First-principles data

formula	space group	case	theory	theoretical maximum bandgap in the neighbourhood of the Fermi energy [eV]	theoretical occupied-unoccupied gap [eV]
Na4NiTeO6	No. 2	point defect V_O^0 (site 3 of 6), 48 atoms per supercell	DFT-PBEsol	1.347	1.347
In2GaP2As	No. 6	point defect V_In^0 (site 2 of 4), 24 atoms per supercell	DFT-PBEsol	0.323	0.000